DFT results

crystal & space group & case & functional & remark & substitution energy [eV] \\
\hline
Ga3La2Pd4Si & No. 21 & cadmium incorporated on the gallium sublattice (CdGa) (4-fold site), 1 out of 9 & optB88-vdW & doubtful: it includes the strain energy of another functional's geometry & 0.58 \\
Nb2PdSe6 & No. 12 & antimony incorporated on the selenium sublattice (SbSe) (site 2 of 3), 1 out of 30 & rev-vdW-DF2 & doubtful: it includes the strain energy of another functional's geometry & 1.53 \\
Cl6Cs2PbPd & No. 225 & platinum incorporated on the palladium sublattice (PtPd), 1 out of 4 & rMS-RPBEl & doubtful: it includes the strain energy of another functional's geometry & 0.94 \\
CaSnZn & No. 216 & cadmium incorporated on the tin sublattice (CdSn), 1 out of 8 & DFT (r2SCAN) & - & 1.20 \\
scrutinyite (O2Pb) & - & aluminum incorporated on the lead sublattice (AlPb), 1 out of 8 & PET-OMat-S (machine-learned potential) & - & -3.28 \\
Ba2Pd6AlAs & R-3m & In substituting for Al, 1 in 4 & DFT (r2SCAN) & - & 0.71 \\
Co2Ni3Pd3 & No. 8 & aluminum incorporated on the palladium sublattice (AlPd) (next to 4 Co, 5 Ni and 3 Pd), 1 out of 9 & PET-OMat-S (machine-learned potential) & - & -1.67 \\
geikielite (MgO3Ti) & No. 148 & zinc incorporated on the titanium sublattice (ZnTi), 1 out of 8 & hybrid DFT (HSE06) & doubtful: it includes the strain energy of another functional's geometry & 10.26 \\
Al4Ga3P7 & No. 44 & zinc incorporated on the aluminum sublattice (ZnAl) (site 1 of 2), 1 out of 8 & DFT (r2SCAN) & - & 1.69 \\
andalusite (Al2O5Si) & - & lead incorporated on the aluminum sublattice (PbAl) (5-fold site), 1 out of 8 & hybrid DFT (HSE06) & doubtful: two programs disagree under PBEsol & 8.61 \\
ScZn8Zr3 & No. 156 & hafnium incorporated on the zirconium sublattice (HfZr) (next to 12 Zn and 4 Zr), 1 out of 9 & hybrid DFT (HSE06) & doubtful: it includes the strain energy of another functional's geometry & 0.25 \\
1T-Se2Sn & - & tellurium incorporated on the selenium sublattice (TeSe), 1 out of 18 & MS-B86bl & doubtful: it includes the strain energy of another functional's geometry & 0.40 \\
ordered SnS1.5Te0.5 & No. 6 & bismuth incorporated on the tin sublattice (BiSn) (site 2 of 4), 1 out of 8 & PET-OMat-S (machine-learned potential) & doubtful: it includes the strain energy of another functional's geometry & 0.69 \\
Ag2Au2Sr & No. 139 & lithium incorporated on the silver sublattice (LiAg), 1 out of 10 & DFT-PBEsol & - & -0.64 \\
Cd2Pb5Se2Te5 & No. 8 & bromine incorporated on the tellurium sublattice (BrTe) (site 2 of 5), 1 out of 15 & DFT-PBEsol & - & -0.51 \\
Sc5As4S & I4/m & P substituting for As, 1 in 16 & DFT-PBEsol & - & -0.31 \\
B2 PdCu & Pm-3m & Mg substituting for Cu, 1 in 16 & DFT (r2SCAN) & - & -1.61 \\
BeH2O2 & No. 19 & arsenic incorporated on the oxygen sublattice (AsO) (site 2 of 2), 1 out of 16 & DFT (r2SCAN) & doubtful: the cell isn't fully relaxed & 6.94 \\
AgInTe2 & I-42d & Se substituting for Te, 1 in 16 & PET-OMAD-S+D3(BJ) (machine-learned potential) & - & -0.30 \\
BaCa3Al8 & P3m1 & Hf substituting for Ca (next to 12 Al, 3 Ba and 1 Ca), 1 in 9 & hybrid DFT (HSE06) & doubtful: it includes the strain energy of another functional's geometry & 0.82 \\
CdInSSb & No. 160 & copper incorporated on the cadmium sublattice (CuCd), 1 out of 7 & hybrid DFT (HSE06) & doubtful: it includes the strain energy of another functional's geometry & 1.16 \\
Co6MgP4 & No. 187 & sulfur incorporated on the phosphorus sublattice (SP) (9-fold site), 1 out of 12 & DFT-PBEsol & - & 1.25 \\
Ga2In3P2Sb3 & No. 5 & silicon incorporated on the gallium sublattice (SiGa), 1 out of 6 & optPBE-vdW & doubtful: it includes the strain energy of another functional's geometry & 1.14 \\
NbO & No. 221 & sulfur incorporated on the oxygen sublattice (SO), 1 out of 12 & r2SCAN+D3(BJ)-ATM & - & 4.13 \\